Compound	System	Functional	Longest O-H bond length in the molecule [Å]	Largest sheet-atom displacement [angstrom]	M_tot (spin) [μB]
single H2O molecule on suspended graphene with one H-terminated nanopore (ten atoms of two adjacent rings missing, one H on each of 8 rim atoms)	at the equilibrium physisorption geometry	r2SCAN+rVV10	0.966	0.16	0.00